Computed values

We ran GGA-PBEsol on CsTlO2 (R-3m) (remark: without LO-TO splitting) and found that its highest zone-center phonon is 399 cm-1. When InGa3N4 (Amm2) (-2% biaxial strain in the (001) plane) is calculated with GGA-PBEsol, the energy relative to the unstrained cell is 7.467 meV/atom and the mean in-plane stress, positive in tension is -4.625 GPa.